DFT results

crystal & symmetry & theory & remark & E_f [eV/atom] \\
\hline
TiNiCuAl & F-43m, No. 216 & r²SCAN+rVV10 & - & -0.51 \\
Sr2Mg2CdAgSn4 & C222, No. 21 & MS-PBEl & - & -0.45 \\
CaPd2Pt2Ag & Imm2 & PBEsol & - & -0.43 \\
ScZrSnN & P6_3mc, No. 186 & WC & doubtful: it includes the strain energy of another functional's geometry & -1.36 \\
InGaAlP3 & Cm & HSE06 & - & -0.52 \\
TiCr3 & Immm, No. 71 & SevenNet-0 (machine-learned potential) & doubtful: it relaxed to a cell whose proportions differ from the given one's by over 8% & -0.03 \\
Zr8CuAgGa2 & P422, No. 89 & PET-OMat-S (machine-learned potential) & - & -0.24 \\
ZrPtZn & Cmcm, No. 63 & PBEsol & - & -0.84 \\
As4SOSe4 & Cm & LDA & - & -0.26 \\
NaCl2 & C2/m, No. 12 & BEEF-vdW & - & -1.34 \\
SrSnS2 & P4/mmm & HSE06 & - & -1.35 \\
HgBr3 & C2, No. 5 & PBEsol & - & -0.49 \\